Simulation summary

1. Pt6GaGe [#121], (001) in-plane biaxial strain of +0.8%: PBEsol density of states within about 0.2 eV of the Fermi level 0.531 states/eV per atom, energy relative to the unstrained cell 1.228 meV/atom, mean in-plane stress, positive in tension 1.785 GPa
2. delafossite YCuO2 [#166], (10-10) in-plane biaxial strain of +2.4%: GW (G0W0 from PBE) calculated smallest direct gap 3.869 eV
3. Cu2Mn2TeO6 [C2/m]: SOGGA (remark: not the ground state) density of states within about 0.4 eV of the Fermi level 0.176 states/eV per atom, spin polarisation near the Fermi level 95.15 %, largest spin moment on one atom 3.602 μB
4. CoRuNi2Si4 [P4mm]: PET-OMat-S (machine-learned potential) bulk modulus 192 GPa